Calculated properties

Se2Ta, 2D sheet, 2L, θ = 0°, Se-over-hollow registry
functional: LDA (VWN)
density of states within about 0.2 eV of the Fermi level: 0.803 states/eV per atom

SeTeW, 2D sheet, double layer, interlayer rotation 180°, Te at the Se top site
functional: vdW-DF
calculated band gap: 0.80 eV

AsIn4PSb2 (Pc), 2:2 superlattice
functional: r2SCAN
volume: 31.1 Å³ per atom

CN3Zr4 (C2/m)
functional: SCAN
calculated band gap: 0.00 eV

Zr2TaTiSi4 (Pm), 1 + 1 superlattice
functional: PBEsol
density of states within about 0.4 eV of the Fermi level: 0.395 states/eV per atom

PbS2Ta (P63/mmc)
functional: SCAN
remark: doubtful
density of states within about 0.4 eV of the Fermi level: 0.329 states/eV per atom

ReW3 (P42/mmc)
functional: PBE
density: 19.10 g/cm³
mean distance to the nearest neighbour: 2.594 Å
lattice constant a: 5.028 Å
lattice constant c: 5.074 Å
mean distance from Re to its 14 nearest neighbours: 2.929 Å

S2Ta, 2D sheet, 180°-twisted bilayer with S in the hollow position
functional: LDA
density of states within about 0.2 eV of the Fermi level: 0.745 states/eV per atom

InS, 2D sheet, parallel-stacked bilayer, S on top of S
functional: HSE06
calculated band gap: 2.47 eV

InGaSe2, sheet, two layers, turned 180°, Se over Se
functional: PBE+D3(BJ)
lattice constant a: 3.885 Å
mean distance to the nearest neighbour: 2.570 Å
height between the outermost atoms: 13.98 Å
spacing of the two layers' centres: 8.853 Å

KTlOSe (Pmm2)
functional: PBEsol
volume: 27.0 Å³ per atom

AlAs3GaIn (Pc), 2:2 superlattice
functional: PBEsol
hole mass (harmonic mean over directions): 0.088 m_e